Calculated properties

Task: estimate the DFT-r2SCAN result for cubic ScPtSn [F-43m].
Answer: logarithmic moment ω_log of the Eliashberg spectral function at the r2SCAN level 14.6 meV, λL (clean limit, r2SCAN) 54 nm, clean-limit coherence length (r2SCAN) 888 nm and λ⟨ω²⟩ (r2SCAN) 136 meV²

Task: estimate the DFT-HSE06 result for KTa2Co2BiSb2 [P3m1].
Answer: computed direct gap Eg^dir 0.97 eV